First-principles data

1. B₄CO₄ (I4̄, no. 82): DFT (PBEsol) electron effective mass m* 0.55 mₑ
2. Cs₄AuCuAs₂ (C2/m, no. 12): EV93 electron effective mass m* 0.44 mₑ
3. Al₇P₂As₂Sb₃ (R3m, no. 160): r2SCAN meta-GGA electron effective mass m* 0.36 mₑ
4. ScAgO₂ (P6₃/mmc, no. 194), under biaxial strain of -0.5% in the (0001) plane: vdW-DF-cx electron effective mass m* 0.56 mₑ